Simulation summary

According to DFT-HSE06, a Ba₃CaO₄(100) slab (space group Amm2, No. 38) (BaCaO₂ termination above Ba₂O₂, from the bulk band edges) has an electron affinity of 0.4 eV.

According to DFT-r2SCAN, a Cu₃PSe₃S(010) slab (space group Cm, No. 8) (a half layer of CuSe termination above CuPSeS, from the bulk band edges) has an electron affinity of 4.9 eV.